Simulation summary

When a Ta atom (bonded to 5 N at 2.08 to 2.75 Å and 1 Cl at 2.48 Å; bonded to the added Cl; in the electrode's outer plane) at Cl on O's site (2.2 Å into the monoclinic HfO2(001) from the electrode's outer plane) in a stack of monoclinic HfO2(001) between TaN(001) electrodes is calculated with r²SCAN ΔSCF (remark: atoms' shifts narrowly missed their lab check; one small model of the interface; the stack has a lower, rebuilt form), the difference of the Ta 4f binding energy from that of gaseous TaF5 (the solid's counted from the Fermi level, and the gas's from the vacuum level) is -11.69 eV and the core-level Ta 4f binding-energy shift (relative to the mean line inside the electrode without the defect) is 0.25 eV.

We ran PBEsol ΔSCF on r²SCAN geometries on a Ta atom (bonded to 1 O at 2.15 Å and 5 N at 2.23 to 2.82 Å; in the electrode's outer plane) in a stack of amorphous Al2O3 between TaN(001) electrodes (remark: atoms' shifts narrowly missed their lab check; one small model of the interface; the stack has a lower, rebuilt form) and found that its difference of the Ta 4f binding energy from that of gaseous TaF5 (the solid's counted from the Fermi level, and the gas's from the vacuum level) is -11.35 eV, its core-level Ta 4f binding-energy shift (relative to the mean line inside the electrode) is -0.01 eV, its initial-state part of the Ta 4f shift (relative to the mean line inside the electrode) is -0.05 eV and its final-state (screening) part of the Ta 4f shift (relative to the mean line inside the electrode) is 0.04 eV.